Computed values

At the r2SCAN meta-GGA level, In in place of Ge at the interface of TiGe2(010) on Ge(001) (1.24×10¹⁴ per cm²) (remark: the Fermi level reaches a band edge; an idealized interface; this method failed its lab check) shows a change in n-type Schottky barrier height (doped − undoped) of 0.06 eV. At the r2SCAN meta-GGA level, interfacial aluminum impurity on germanium lattice sites, NiGe(010) on Ge(001) (1.55×10¹⁴ per cm²) (remark: the Fermi level reaches a band edge; a lone dopant may differ; an idealized interface; this method failed its lab check) shows a change in n-type Schottky barrier height (doped − undoped) of 0.02 eV. According to HSE06 hybrid DFT, CoSi₂(001)/Si(001) contact with a half-monolayer Co interface layer and Pt dopant on the interfacial Co site (1.69×10¹⁴ per cm²) (remark: an idealized interface; the same calculation in r2SCAN failed its lab check) has a change in n-type Schottky barrier height (doped − undoped) of -0.15 eV. At the HSE06 hybrid DFT level, Al(001)/Si(001) interface with In on the Si site (1.69×10¹⁴ per cm²) (remark: another sort of site lies lower; a lone dopant may differ; an idealized interface; the same calculation in r2SCAN failed its lab check) shows a change in n-type Schottky barrier height (doped − undoped) of -0.02 eV. At the HSE06 hybrid DFT level, Ge in place of Si at the interface of ScSi(010) on Si(001) (1.69×10¹⁴ per cm²) (remark: the Fermi level reaches a band edge; an idealized interface; the same calculation in r2SCAN failed its lab check) shows a change in n-type Schottky barrier height (doped − undoped) of 0.00 eV. At the r2SCAN meta-GGA level, interfacial tin impurity on germanium lattice sites, NiGe(212) on Ge(001) (0.78×10¹⁴ per cm²) (remark: the Fermi level reaches a band edge; an idealized interface; this method failed its lab check) shows a change in n-type Schottky barrier height (doped − undoped) of -0.01 eV. According to r2SCAN meta-GGA, interfacial boron impurity on silicon lattice sites, Er₃Si₅(0001) on Si(111) (1.3×10¹⁴ per cm²) (remark: another sort of site lies lower; an idealized interface; this method failed its lab check) has a change in n-type Schottky barrier height (doped − undoped) of 0.53 eV. At the HSE06 hybrid DFT level, B substituting for Si at the C49-TiSi₂(021)/Si(110) interface (1.19×10¹⁴ per cm²) (remark: an idealized interface; the same calculation in r2SCAN failed its lab check) shows a change in n-type Schottky barrier height (doped − undoped) of 0.35 eV. According to HSE06 hybrid DFT, Ga substituting for Si at the C49-TiSi₂(010)/Si(001) interface (1.69×10¹⁴ per cm²) (remark: a nearly equal site gives another shift; an idealized interface; the same calculation in r2SCAN failed its lab check) has a change in n-type Schottky barrier height (doped − undoped) of 0.22 eV. According to r2SCAN meta-GGA, Pt dopant on the interfacial Mo site of the MoSi₂(110)/Si(111) contact (0.49×10¹⁴ per cm²) (remark: another sort of site lies lower; a nearly equal site gives another shift; an idealized interface; this method failed its lab check) has a change in n-type Schottky barrier height (doped − undoped) of -0.09 eV. At the r2SCAN meta-GGA level, interfacial gallium impurity on germanium lattice sites, NiGe(101) on Ge(111) (1.79×10¹⁴ per cm²) (remark: the Fermi level reaches a band edge; an idealized interface; this method failed its lab check) shows a change in n-type Schottky barrier height (doped − undoped) of 0.10 eV. According to r2SCAN meta-GGA, interfacial phosphorus impurity on silicon lattice sites, TiSi(010) on Si(110) (1.59×10¹⁴ per cm²) (remark: an idealized interface; this method failed its lab check) has a change in n-type Schottky barrier height (doped − undoped) of -0.02 eV.